Calculated properties

Calculations on neutral O$_\text{i}$ in Ca$_6$GeO$_8$ (Fm$\bar{3}$m, No. 225) (30-atom simulation cell, with respect to the elemental phases) with HSE06 hybrid DFT (remark: doubtful: it includes the strain energy of another functional's geometry) yield a formation energy of 0.64 eV. Calculations on La$_2$Ag$_4$ZnGa$_3$ (P$\bar{4}$m2, No. 115) with r2SCAN meta-GGA yield a lattice constant a of 4.464 Å and a lattice constant c of 10.59 Å.